First-principles data

| compound | symmetry | method | Ead of C using r²SCAN [eV] | CH3 adsorption energy (r2SCAN) [eV] | r2SCAN adsorption energy of C relative to that of CH3 [eV] |
|---|---|---|---|---|---|
| orthorhombic Co2Ni3Th (010) | Cmmm | r2SCAN | 1.583 | -0.30 | 1.89 |